An In atom (bonded to 6 O; 3.23 Å from the defect) at an O vacancy holding one H (charge -1; as H on metal; the missing O was bonded to 1 In and 2 Ga; nearest metals Ga at 1.6 Å, In at 1.6 Å, Ga at 2.2 Å, In at 3.1 Å and Ga at 3.6 Å) in amorphous InGaZnO4 (cooled at 3 K/ps) was studied in HSE06 on r²SCAN geometries (remark: such values missed their lab check, which had only other elements; a learned potential made the glass; metals trap two of the electrons, and in HSE06 such forms are almost never as stable as charge +1), where its quadrupole coupling C_Q of ¹¹⁵In equals -272 MHz.
An In atom (bonded to 6 O at 2.13 to 2.47 Å) in non-crystalline In–Ga–Zn oxide with [In]:[Ga]:[Zn] = 4:1:1 (pristine structure from quench run 1) was studied in r²SCAN with semicore states (remark: such values missed their lab check, which had only other elements; a learned potential made the glass; the sign means little, as η is near 1), where its quadrupole coupling C_Q of ¹¹⁵In equals 191 MHz.
Within HSE06 on r²SCAN geometries, an In atom (bonded to 6 O; 3.92 Å from the defect) at an O vacancy (charge 0; the missing O was bonded to 2 Ga and 1 Zn; nearest metals Ga at 1.4 Å, Ga at 1.5 Å, Zn at 2.1 Å, Ga at 2.8 Å and Ga at 3.7 Å) in non-crystalline In–Ga–Zn oxide with [In]:[Ga]:[Zn] = 2:1:1 (remark: such values missed their lab check, which had only other elements; a learned potential made the glass) is found to have a quadrupole coupling C_Q of ¹¹⁵In of 148 MHz.
An In atom (bonded to 5 O at 1.99 to 2.31 Å) in amorphous In-Ga mixed oxide with a molar In-to-Ga ratio of 3:1 (pristine structure from quench run 4) was studied in DFT-r2SCAN (remark: such values missed their lab check, which had only other elements; a learned potential made the glass), where its quadrupole coupling C_Q of ¹¹⁵In equals -425 MHz and its field-gradient asymmetry η equals 0.56.